V2CoH6 (space group Immm) by DFT (r2SCAN) -> calculated E_gap 0.00 eV
monoclinic CaCr6Sn (space group P2_1/m) by DFT (r2SCAN) -> calculated E_gap 0.00 eV
Mn3Sc4In6Al11O36 (space group P321) by hybrid DFT (HSE06) -> calculated E_gap 2.77 eV
Cu2ZnGeS4 (space group Pc) by hybrid DFT (HSE06) -> calculated E_gap 2.01 eV; vs measured: Cu2ZnGeS4 (orthorhombic, Pmn21): band gap 2.04 eV
tetragonal NbVO5 (space group P4/n) by hybrid DFT (HSE06) -> calculated E_gap 3.23 eV
NiMnRuO4 (space group Imma) by r2SCAN+U -> calculated E_gap 0.27 eV
InGe (space group F-43m) by DFT (r2SCAN) -> calculated E_gap 0.00 eV
tetragonal Dy2MoO5 (space group P4/m) by hybrid DFT (HSE06) (remark: 4f levels left out) -> calculated E_gap 1.36 eV
CaMnGeO5 (space group C2/c) by hybrid DFT (HSE06) -> calculated E_gap 3.10 eV
cubic cupric selenide (CuSe) (space group F-43m) by r2SCAN+rVV10 -> calculated E_gap 0.00 eV
orthorhombic La2NI3 (space group Cmme) by hybrid DFT (HSE06) -> calculated E_gap 2.52 eV
rhombohedral S6O18 (space group R-3) by an optimally tuned hybrid -> calculated E_gap 9.99 eV